When rhombohedral LaGe2 (R-3m, #166) is calculated with DFT-PBEsol, the DOS within ~0.2 eV of E_F is 0.596 states/eV per atom, the ⟨v_F⟩ is 4.509 10⁵ m/s, the direction-averaged ω_p is 3.868 eV, the free-carrier plasma energy in the ab plane is 4.233 eV, the ω_p ∥ c is 3.009 eV and the direction-averaged resistivity scaling figure of merit (ρ_0λ) is 16.18 10⁻¹⁶ Ω m².